First-principles data

Task: estimate the CCSD(T)//PBE0-D3(BJ) result for the gas-phase reaction CF2 → CF + F.
Answer: bond dissociation enthalpy (BDE) at 298 K 511.8 kJ mol⁻¹

Q: What does r²SCAN give for SrIn2 (space group P63/mmc) (cell and coordinates from the r²SCAN meta-GGA)?
A: The ρ₀λ product along a (constant mean free path approximation) is 88.1 ×10⁻¹⁶ Ω m², the c-axis ρ₀λ figure of merit in the constant-mean-free-path approximation is 204 ×10⁻¹⁶ Ω m² and the resistivity × mean free path (constant MFP, based on direction-averaged conductivity) is 109 ×10⁻¹⁶ Ω m².

Task: estimate the PBEsol ΔSCF on r²SCAN+rVV10 geometries result for a surface O atom (bonded to 2 Ti and 4 Sr; 1.9 Å below the surface's top heavy atom; one of 8 alike) of bare tetragonal SrTiO3(001), TiO2-ended (remark: its lab check passed, but had no case like this; the real surface's full reconstruction is left out).
Answer: oxygen 1s ionisation energy referred to the vacuum level and calibrated against one measured line 534.93 eV and O 1s relative binding energy (substrate line set to zero) 0.60 eV

Q: What does B2GP-PLYP-D3(BJ)//ωB97X-D3(BJ) give for gaseous CoCl(CO)2 (name: dicarbonylchlorocobalt) (remark: not checked against measurements)?
A: The vertical IP is 9.44 eV, the AIE is 8.99 eV, the vertical electron affinity is 0.80 eV, the electron affinity E(optimized neutral) − E(optimized anion) is 1.46 eV and the anion vertical electron detachment energy (VEDE) is 1.63 eV.

Q: What does harmonic transition-state theory on RPBE//rev-vdW-DF2 give for the reaction CH3I* → CH3* + I* on Si-terminated hexagonal MoSi2(10-11)?
A: The log10(kf/s⁻¹) at 200 °C is 3.5, the log10(kf/s⁻¹) at 300 °C is 5.0, the log10(kf/s⁻¹) at 400 °C is 6.0 and the log10 of the reactive sticking coefficient at 300 °C is -11.0.

Q: What does harmonic transition-state theory on RPBE//rev-vdW-DF2 give for the reaction SiH3SiH2* → SiH3* + SiH2* on Si-terminated IrSi(011) (axes b < a < c) (remark: an adsorbate has partly split; further bonds break past the saddle)?
A: The log10(kf/s⁻¹) at 200 °C is 6.2, the log10(kf/s⁻¹) at 300 °C is 7.4 and the log10(kf/s⁻¹) at 400 °C is 8.2.

Task: estimate the PBEsol ΔSCF on HSE06 geometries result for a Si atom (bonded to 4 O at 1.59 to 1.77 Å; 1.7 Å from the defect's centre; 3.4 Å into the amorphous Si4O5N2 from the interface) at an N vacancy (charge +1; 3.7 Å into the amorphous Si4O5N2 from the interface) in a stack of Si(001)–Si4O5N2 interface (remark: atoms' shifts narrowly missed their lab check; one small model of the interface; atoms move off their sites; the frozen core made Si's shifts 12% too large in test molecules).
Answer: Si 2p core-level shift (CLS) referenced to the same atom in the defect-free cell 1.58 eV, Si 2p core-level shift in the initial-state approximation, with respect to the same atom in the absence of the defect 1.57 eV and final-state contribution to the Si 2p core-level shift relative to the same atom without the defect 0.01 eV

Q: What does r²SCAN with HSE06 band edges give for a C-for-Al substitution in rhombohedral lanthanum aluminate (each chemical potential set to the energy per atom of the pure element) (remark: not checked against measurements)?
A: The energy of defect formation with the Fermi level at the gap centre is 8.38 eV and the defect charge state q (EF at midgap) is 1 e.

Task: estimate the PBEsol + Boltzmann transport result for CsCl-type OsAl(110) with one adsorbed Cl atom per cell (102 Å² surface cell) (remark: the same calculation in r2SCAN missed its lab check on pure metals; the bare face reconstructs in this cell).
Answer: complement of the specularity parameter, 1 - p (0 for specular scattering) 0.680, ⟨Δρ·d⟩ per surface, average over current directions, thick film 7.38 μΩ cm nm, surface-scattering contribution to the resistivity–thickness product per surface, thick-film limit, current along [001] 3.38 μΩ cm nm, surface-scattering contribution to the resistivity–thickness product per surface, thick-film limit, current along [1-10] 11.41 μΩ cm nm, σ_diff per defect 10.4 Å² and added resistivity × thickness versus the clean surface, scaled to one defect per nm² 1.13 μΩ cm nm

Q: What does r²SCAN on r²SCAN+rVV10 geometries give for a C atom (in C4H11OSi; bonded to 3 H and C) of reacted SiMe3(OEt) (split into C4H11OSi (on Ru) and CH3 (on Ru)) on pristine Ru(0001) (0.99 nm⁻² coverage) (remark: other products may be lower; the hole is probably overscreened in this small cell; a charge-transfer final state, so the main line may lie higher)?
A: The final-state Bader charge of C, including the core-hole charge is -1.10 e and the adsorbate Bader electron gain in the core-hole state (overstates charge transfer) is 0.53.

Q: What does HSE06 on r²SCAN geometries give for an O atom (bonded to 1 In, 2 Ga and 1 Zn at 1.87 to 2.61 Å) in amorphous mixed oxide of indium, gallium and zinc in the atomic proportions 1:2:1 (no defects, quench #4) (remark: such values missed their lab check; a learned potential made the glass)?
A: The C_Q(¹⁷O) is 3.95 MHz.

Task: estimate the RPBE//rev-vdW-DF2 result for the reaction MoO2Cl2* → MoO2Cl* + Cl* on Si-terminated Mo5Si3(110) (remark: the barrier may be too low, as DFT didn't follow the whole path; it probably has a faster way to split).
Answer: activation energy from the adsorbed reactant 0.21 eV and saddle-point energy with respect to the gaseous reactant -0.48 eV

Q: What does HSE give for a Pb-for-Hf substitution in m-hafnium oxide (N↑ − N↓ equivalent to 1 μB at q = +1 and 0 μB at q = 0) (remark: such energies were too low in their lab check)?
A: The vertical optical emission energy, conduction band to defect, charge +1 before capture is 4.30 eV.

Q: What does PBEsol + Boltzmann transport with a constant mean free path give for LiCu2Sn (space group P63/mmc) (r2SCAN structure) (remark: the same calculation in r2SCAN missed its lab check)?
A: The 295 K Hall concentration (unsigned, from the mean Hall coefficient) is 2.53 ×10²² cm⁻³ and the carrier Hall mobility normalised to a mean free path of 1 nm at 295 K is 1.85 cm² V⁻¹ s⁻¹.

Task: estimate the r²SCAN+rVV10 result for the reaction O-AlMe2* → O-Al(CH2)* + CH4 (hydrogen transfer between ligands; following O-H* + AlMe3 → O-AlMe2* + CH4; the grafted Al is bonded to one O and one OH of the surface) on α-Al2O3(0001), hydroxylated, 15.3 bridging OH groups/nm² (1.37 nm² surface cell) (remark: not checked against measurements).
Answer: overall reaction energy, products separated 2.05 eV, ΔEr to the adsorbed product state, prior to desorption 1.85 eV and energy of desorption of the gaseous product 0.20 eV

Task: estimate the HSE06 on r²SCAN geometries result for an O atom (bonded to 2 In and 1 Zn; 2.95 Å from the defect) at an O vacancy holding one H (charge +1; as H on metal; the missing O was bonded to 1 In, 1 Ga and 2 Zn; nearest metals Ga at 2.0 Å, Zn at 2.2 Å, Zn at 2.4 Å, In at 3.0 Å and Ga at 3.1 Å) in amorphous InGaZnO4 (remark: such values missed their lab check; a learned potential made the glass).
Answer: C_Q(¹⁷O) 5.53 MHz

Task: estimate the PBEsol + SOC + Landauer transport result for the Σ21 (111) twist grain boundary in fcc Au (remark: the same calculation in r2SCAN missed its lab check).
Answer: area-normalized resistance 0.165 fΩ m², electron reflection coefficient R (mean) 12.2 % and Landauer conductance per unit cross-sectional area 0.7357 ×10¹⁵ S/m²

Q: What does r²SCAN give for hydrogen trapped by the nitrogen vacancy in molybdenum mononitride (space group Pnma) (H coordinated by 6 Mo)?
A: The closest H-Mo contact is 2.16 angstrom and the d(H–V_N) with the vacancy at the nearest ideal N site is 0.03 angstrom.

Task: estimate the PBE0-D3(BJ) result for gaseous In(acac)3 (acac: acetylacetonato).
Answer: In-O bond length (central atom to ligand) 2.139 angstrom, intrinsic atomic orbital charge on the central In 1.37 e and Bader partial charge on the In centre 2.09 e

Q: What does PBE0-D3(BJ)//ωB97X-D3(BJ) give for the gas-phase oxidative addition RhCl(PF3) + H2O → RhH(OH)Cl(PF3) (remark: the same calculation in ωB97M-V missed its lab check on activation energies)?
A: The H(TS) − H(separated reactants) at 298 K on the singlet (S = 0) surface is 22.7 kJ mol⁻¹.

Task: estimate the PBE0-D3(BJ) on r²SCAN+rVV10 geometries result for one triplet O2 molecule in organosilicate glass (SiCOH) with CH2 as a quarter of its bridges (modelled as Si32C16O48H32) (at one cell's lowest site, centred 2.62 Å from the nearest atom of the undisturbed glass, closest contact O to H 2.57 Å) (remark: not checked against measurements; the glass is a bond-switching model; the search can miss sites where the gas takes an electron or reacts).
Answer: ΔE_sol (free gas → dissolved state, negative if exothermic) -0.22 eV

Task: estimate the RPBE on rescaled rev-vdW-DF2 geometries result for substitutional Ru at the Si site 4.2 Å below the Si-terminated (011) surface of MnP-type RhSi (axis convention b < a < c) (remark: the same calculation in rev-vdW-DF2 missed its lab check on pure metals).
Answer: ΔE_sub (Ru from Ru(s), Si to Si(s)) 3.82 eV

Task: estimate the ωB97M-V//ωB97X-D3(BJ) result for gaseous PH2(iPr) (name: isopropylphosphine).
Answer: vertical IP 9.34 eV

Q: What does r²SCAN-D4/SMD//B3LYP-D4 give for the aqueous reaction SiH(OH)(CH3)(SiH3) + H2O → Si(OH)2(CH3)(SiH3) + H2 (undissociated molecules at 1 mol/L in pure water, no explicit solvent) (remark: checked against only a few measurements)?
A: The free energy of reaction ΔGr (T = 25 °C) is -89.0 kJ mol⁻¹.

Q: What does HSE06 on r²SCAN geometries give for an O atom (neighbours Ga at 1.83 Å (which has 3 O), Zn at 1.97 Å (4 O), Zn at 2.01 Å (4 O), Zn at 2.22 Å (4 O); 3.1 Å from the defect) at an O vacancy (charge +1; the missing O was bonded to 1 Ga and 3 Zn; nearest metals Zn at 1.8 Å, Ga at 1.8 Å, Zn at 2.4 Å, Zn at 2.7 Å and Zn at 3.3 Å) in amorphous In-Ga-Zn oxide (In:Ga:Zn = 1:3:6) (remark: a learned potential made the glass; this form is never the stable one in HSE06)?
A: The atomic s spin population ρs in the PAW sphere is 0.004 electrons and the on-site p spin magnetisation within the PAW radius is 0.057 electrons.

Q: What does r²SCAN-D4//ωB97X-D3(BJ) give for the gas-phase dissociative ionization e⁻ + InH(OMe) → InH + OCH3⁺ (rearranged) + 2 e⁻ (remark: not checked against measurements)?
A: The thermochemical threshold at 0 K is 9.31 eV.

Q: What does PBEsol (partly with r²SCAN force constants) + T-matrix and Boltzmann transport give for a C-for-Ga substitution in zinc blende gallium antimonide (space group F-43m) (+1 charge state, 1 × 10²⁰ defects per cm³, excluding phonon scattering by free carriers) (remark: the same calculation in r2SCAN missed its lab check on dopants that give free carriers; the defect's scattering is probably a little low; the host's gap nearly or wholly closes in this functional; sensitive to a small gap between the defect's levels)?
A: The lattice thermal conductivity κL at 300 K including only the force-constant perturbation of the defect is 21.5 W/(m K).

Q: What does rev-vdW-DF2 give for solid Ru(C5H4Me)2 (molecular crystal, space group P21/c, 4 formula units per primitive cell, hypothetical packing copied from the Fe analogue)?
A: The d_avg(Ru–C) is 2.184 angstrom, the smallest intermolecular C–H separation is 2.70 angstrom, the shortest intermolecular d(H···H) is 2.18 angstrom, the shortest intermolecular d(C···C) is 3.49 angstrom and the smallest intermolecular Ru–C separation is 4.33 angstrom.

Q: What does HSE give for a Ga-for-Al substitution in zinc blende aluminum arsenide (uncharged)?
A: The Ga-As bond length (4 nearest As atoms) is 2.46 angstrom and the harmonic gallium–arsenic stretch constant for the 4 closest arsenic atoms is 5.6 eV/Å².

Q: What does PBE0-D3(BJ) on r²SCAN+rVV10 geometries give for the reaction Si-H + HCl → Si-Cl + H2 of one molecule with one Si-H bond in hydrogenated amorphous silicon carbonitride (SiCN:H) with 39% H (modelled as Si36N22C28H54) (at one 1.49 Å bond picked for a low transition state, with the attacked Si bonded to 1 H, 1 N and 2 C, and the leaving H to 1 Si) (remark: the glass is a bond-switching model)?
A: The calculated zone-centre energy gap of the cell prior to the molecule's arrival is 5.49 eV, the calculated reactant-state energy gap of the cell at the Gamma point (molecule alongside) is 5.54 eV, the calculated E_LUMO − E_HOMO at Γ for the TS cell is 4.56 eV and the calculated Γ-point band gap of the product supercell is 5.57 eV.

Q: What does r²SCAN-D4//ωB97X-D3(BJ) give for the gas-phase dissociative electron attachment e⁻ + CHFBrI → CFBrI⁻ + H (remark: not checked against measurements)?
A: The thermochemical threshold at 0 K is 1.42 eV.

Task: estimate the HSE result for AlB2-type CaGa2 (space group P6/mmm) (r2SCAN structure) (remark: the lattice has imaginary phonons at 295 K in one or more functionals).
Answer: ρ₀λ product along a (constant mean free path approximation) 17.5 ×10⁻¹⁶ Ω m², c-axis ρ₀λ figure of merit in the constant-mean-free-path approximation 14.6 ×10⁻¹⁶ Ω m² and resistivity × mean free path (constant MFP, based on direction-averaged conductivity) 16.4 ×10⁻¹⁶ Ω m²